Computed values

## GdScO3 [P3m1]
DFT-PBEsol results
remark: doubtful
average electron effective mass: 2.22 mₑ

## 2H-SnS2 [P-3m1]
GLLB-SC results
average electron effective mass: 0.42 mₑ

## HfSi3O8 [P2], (001) in-plane biaxial strain of +1.5%
DFT-PBE results
average electron effective mass: 0.48 mₑ

## Ga7AlP8 [P3m1], (0001) in-plane biaxial strain of -1%
DFT-PBEsol results
average electron effective mass: 0.32 mₑ

## HfGeSi2O8 [P2], on the lattice of HfSnSi2O8
LAK results
average electron effective mass: 0.48 mₑ

## Cd3Be3S5Se [P3m1]
DFT (LDA) results
average electron effective mass: 0.21 mₑ

## Sr2HfTiO6 [I4/m], (001) in-plane biaxial strain of -1.5%
DFT-PBEsol results
remark: doubtful
average electron effective mass: 0.80 mₑ

## InLiH2F2 [R3m], pressure: 8 GPa
RPBE results
average electron effective mass: 0.49 mₑ

## h-BN
optB88-vdW results
average electron effective mass: 0.55 mₑ

## In2GaAlSb4 [Pmm2]
revTPSS results
remark: doubtful: the gap is so narrow that the bands may be inverted
average electron effective mass: 0.02 mₑ

## Ga2SeS, sheet
PBE+SOC results
average electron effective mass: 0.20 mₑ

## ScAlN2 [C2/m], -0.8% biaxial strain in the (010) plane
DFT-PBE results
average electron effective mass: 0.35 mₑ

## Zn6S2Se3Te [P3m1], +3% [0001]/[1-100] shear strain
DFT-PBEsol results
remark: doubtful: the gap is so narrow that the bands may be inverted
average electron effective mass: 0.11 mₑ

## GeSi2 [Cm], +1.5% uniaxial strain along [001]
DFT-PBE results
average electron effective mass: 0.29 mₑ

## Sr3Sn2O7 [I4/mmm]
DFT-PBEsol results
average electron effective mass: 0.32 mₑ

## H4SnN2F2 [C2/m], +0.75% [001]/[010] shear strain
rev-vdW-DF2 results
average electron effective mass: 0.41 mₑ

## Ga6Se5S [Cm]
r²SCAN+rVV10 results
remark: doubtful
average electron effective mass: 0.14 mₑ

## Cu2ZnTiS4 [I-42m]
rev-vdW-DF2 results
average electron effective mass: 1.12 mₑ

## In2Ga2SSe3 [P3m1], (0001) in-plane biaxial strain of -1.2%
PBE+D3(BJ) results
average electron effective mass: 0.12 mₑ

## Bi3AsSe6, sheet, uniaxial ε = +1.2% along the shortest lattice translation
DFT-r2SCAN results
average electron effective mass: 0.14 mₑ

## BiScO3 [R3c], (0001) in-plane biaxial strain of -1%
DFT-PBE results
average electron effective mass: 0.73 mₑ

## PbCdF4 [P4/mmm]
PW91 results
average electron effective mass: 0.50 mₑ

## Ca2PF [P-3m1]
DFT-PBEsol results
average electron effective mass: 0.21 mₑ

## InGa2AlO6 [R3], +1.12% shear strain between [0001] and [11-20]
DFT-r2SCAN results
average electron effective mass: 0.27 mₑ